| Compound | Symmetry | Theory | Result |
|---|---|---|---|
| Cs2NaBiBr6 | I4/m | DD-r2SCANH with spin-orbit coupling | smallest vertical gap relative to the band gap Eg, both from DD-r2SCANH 0.30 eV |
| Rb2InSn3O8 | R-3m | DFT (r2SCAN) | volumetric mass density 5.13 g/cm³; energy relative to the most stable decomposition products 77 meV per atom; E_coh 4.34 eV/atom; density of states at the Fermi level 0.07 per eV per atom |